{"formula": "adsorbed cyclo-CH(CH2CH3)CH2CH2CH2CH2CH2 on the (0001) surface of ruthenium", "xc": "detailed balance with unit sticking on rev-vdW-DF2", "remark": "this method missed its lab check on binding energies", "desorption rate constant at 200 °C, log10(k/s⁻¹)": 6.8, "desorption rate constant at 300 °C, log10(k/s⁻¹)": 8.5, "desorption rate constant at 400 °C, log10(k/s⁻¹)": 9.7}